Calculated properties

tetragonal yttrium dicarbide, +2% uniaxial strain along [110], other dimensions held by PBEsol (remark: without LO-TO splitting) → maximum zone-center phonon frequency (no LO-TO splitting) 1649 1/cm
Ba3SSe2 [P-3m1] by PET-MAD-S 1.6 (machine-learned potential) → G_H 25.06 GPa, polycrystalline Young's modulus (Hill) 62.52 GPa, c11 73.27 GPa, c12 22.19 GPa, c13 28.55 GPa, c33 65.94 GPa